First-principles data

[DFT-LDA] GaB3P4 (space group P-43m): empirically estimated Vickers hardness = 17.79 GPa, polycrystalline longitudinal sound velocity = 9.213 km s⁻¹, isotropic aggregate V_S = 5.770 km s⁻¹, Debye temperature from elastic wave velocities = 799.4 K
[MACE-MPA-0 (machine-learned potential)] In4Sb3As (space group P-43m): empirically estimated Vickers hardness = 2.687 GPa, polycrystalline longitudinal sound velocity = 3.513 km s⁻¹, isotropic aggregate V_S = 1.814 km s⁻¹, Debye temperature from elastic wave velocities = 185.7 K